First-principles data

Sn substituting for Bi (site 2 of 2) in GeBi4Se7 (P-3m1) (1 in 12) was studied in HSE06 (remark: doubtful: it includes the strain energy of another functional's geometry), where its substitution energy equals 0.38 eV.

The (100) facet of tetragonal Au4Cu3 (I4/mmm, tetragonal) (7.3 Å film) was studied in WC (remark: doubtful: it includes the strain energy of another functional's geometry), where its surface energy equals 1.64 J/m².

A neutral Rh-on-Ti antisite (next to 8 Ti) in Ti5Rh3 (Im-3m) (32-atom cell) was studied in PBEsol, where its density of states within about 0.4 eV of the Fermi level equals 1.009 states/eV per atom.

monoclinic Zr2Fe2Cu (C2/c, monoclinic) was studied in r2SCAN, where its volume equals 15.4 Å³ per atom.

Within PBEsol, the (110) facet of tetragonal Hf5NbRh4 (P4/mmm, tetragonal) (4.7 Å film) is found to have a work function of 3.99 eV.

The (110) facet of orthorhombic CdGaNO (Pca21, orthorhombic) (8.9 Å film) was studied in LAK, where its electron affinity equals 4.39 eV.

Within vdW-DF-cx, a Pb atom occupying a Ru lattice site (Pb_Ru) in B2 TiRu (25% Pb) is found to have a density of states within about 0.4 eV of the Fermi level of 0.890 states/eV per atom.

Within r2SCAN+rVV10, a neutral vacancy on the S sublattice (V_S) (site 3 of 4) in trigonal W2S2SeTe (P3m1, trigonal) (36-atom cell, from the pure elements) is found to have a formation energy of 3.96 eV.

monoclinic Y2Ru4BCP2 (C2/m, monoclinic) was studied in PET-OMAD-S (machine-learned potential), where its transverse speed of sound in a polycrystal equals 3.138 km/s and its elastic Debye temperature equals 430.0 K.

Within HSE06, Br substituting for S (next to 4 Cd) in Cd4ZnS4Te (I-4m2) (1 in 12) (remark: doubtful: it includes the strain energy of another functional's geometry) is found to have a substitution energy of 1.17 eV.

A neutral Ag antisite on the Mo site (Ag_Mo) (site 3 of 3) in tetragonal Mo7Ag (P4/mmm, tetragonal) (32-atom cell) was studied in r2SCAN, where its mean outward shift of the defect site's first shell of neighbours equals 0.085 Å and its largest shift of a host atom equals 0.088 Å.

Within HSE06, a neutral vacancy on the Ca sublattice (V_Ca) in orthorhombic CaSc2SiN4 (Cmcm, orthorhombic) (48-atom cell, from the pure elements) (remark: doubtful: it includes the strain energy of another functional's geometry) is found to have a formation energy of 6.84 eV.

Within OFR2, the (001) surface of Pd3AuSn (C2/c) (4.6 Å film) (remark: doubtful: it includes the strain energy of another functional's geometry) is found to have a surface energy of 1.16 J/m².

A Sc atom occupying a Hf lattice site (Sc_Hf) in rhombohedral Ti2Hf2MoC5 (R-3m, rhombohedral) (1 in 8) was studied in r2SCAN+SOC (remark: doubtful: it includes the strain energy of another functional's geometry), where its substitution energy equals 0.41 eV.

Within SG4, a neutral S antisite on the Sn site (S_Sn) in tetragonal CaAg2SnS4 (I-42m, tetragonal) (32-atom cell, from the pure elements) (remark: doubtful: it includes the strain energy of another functional's geometry) is found to have a formation energy of 3.52 eV.

The (100) surface of MgCdZn2O4 (I-4m2) (6.6 Å film) was studied in PBEsol, where its electron affinity equals 4.02 eV.